{"compound": "Ba5In", "space_group": "P4/mmm, #123", "system": "(100)-plane biaxial strain: +1.2%", "method": "HSE12", "remark": "without LO-TO splitting", "highest optical phonon frequency at Γ [cm⁻¹]": 78}
{"compound": "Al3N2P", "space_group": "P3m1", "system": "+3% shear strain between [0001] and [11-20]", "method": "r2SCAN", "remark": "without LO-TO splitting", "highest optical phonon frequency at Γ [cm⁻¹]": 785}
{"compound": "TaIrSi", "space_group": "F-43m, #216", "method": "BEEF-vdW", "remark": "without LO-TO splitting", "highest optical phonon frequency at Γ [cm⁻¹]": 277}
{"compound": "TiMn2Ga", "space_group": "Fm-3m, #225", "system": "(001)-plane biaxial strain: +1.2%", "method": "r2SCAN", "remark": "doubtful; without LO-TO splitting", "highest optical phonon frequency at Γ [cm⁻¹]": 242}
{"compound": "ZrPtCoAl", "space_group": "F-43m, #216", "method": "PBEsol", "remark": "not the ground state; without LO-TO splitting", "highest optical phonon frequency at Γ [cm⁻¹]": 267}
{"compound": "TaMoVCrC2", "space_group": "P4mm, #99", "system": "uniaxially strained by +2% along [110], zero transverse strain", "method": "PBEsol", "remark": "without LO-TO splitting", "highest optical phonon frequency at Γ [cm⁻¹]": 715}
{"compound": "Li2InAlSeS3", "space_group": "P1, #1", "system": "+1.6% biaxial strain in (001), no Poisson relaxation", "method": "PBEsol", "remark": "without LO-TO splitting", "highest optical phonon frequency at Γ [cm⁻¹]": 418}
{"compound": "Cs2NaRhCl6", "space_group": "Fm-3m, #225", "method": "PET-MAD-S 1.6 (machine-learned potential)", "remark": "without LO-TO splitting", "highest optical phonon frequency at Γ [cm⁻¹]": 303}
{"compound": "Au3In", "space_group": "Pmmn", "method": "r2SCAN", "remark": "without LO-TO splitting", "highest optical phonon frequency at Γ [cm⁻¹]": 153}
{"compound": "LiCa2NTe", "space_group": "P4/mmm", "method": "PET-OMAD-S (machine-learned potential)", "remark": "without LO-TO splitting", "highest optical phonon frequency at Γ [cm⁻¹]": 405}
{"compound": "La2SeF2Cl2", "space_group": "R-3m, #166", "system": "uniaxially strained by +2.4% along [1-100], zero transverse strain", "method": "r²SCAN+D3(BJ)", "remark": "without LO-TO splitting", "highest optical phonon frequency at Γ [cm⁻¹]": 307}
{"compound": "CsMg2Cd2P3", "space_group": "R-3m, #166", "method": "HSE06", "remark": "without LO-TO splitting", "highest optical phonon frequency at Γ [cm⁻¹]": 383}